Simulation summary

[PBE0-D3(BJ)//ωB97X-D3(BJ)] the gas-phase ligand exchange ScBr3 + SiCl(CH3)3 → ScBr2Cl + SiBr(CH3)3 (remark: not checked against measurements; the saddle lies below the separated products): activation enthalpy at 298 K relative to the separated reactants on the singlet surface = -6.3 kJ mol⁻¹